r2SCAN+D3(BJ) run on AlB3N3As [P3m1, no. 156], under 1 GPa pressure finished: DOS within ~0.2 eV of EF = 0.197 states/eV per atom
PBEsol run on Nb4AsP3 [C2, no. 5], +1% (010) biaxial strain finished: atomic volume = 16.1 Å3/atom
BLYP+D3 run on Cd2ZnTe3 [Cm], +0.5% uniaxial strain along [001] finished: calculated direct band gap = 0.575 eV
PBEsol run on AuS (gold monosulfide) [F-43m, no. 216] finished: K0 = 90 GPa
r2SCAN run on Ti3Al3C5 [P6_3/mmc, no. 194] finished: DOS within ~0.4 eV of EF = 0.124 states/eV per atom
LDA run on Hg2AsCl [R3m] (remark: doubtful) finished: ⟨vF⟩ = 3.364 10⁵ m/s
PET-OMAD-S (machine-learned potential) run on CdHgSeTe [I-4m2] finished: ΔEf = -0.30 eV/atom
PBE run on TiMoSi2 [Pmc2_1, no. 26], +0.75% (100) biaxial strain finished: length of lattice vector a = 3.870 Å, b = 4.915 Å, lattice parameter c = 6.151 Å, ρ = 5.676 g/cm3, average distance from each atom to its closest neighbor = 2.502 Å, min. Ti–1NN distance = 2.544 Å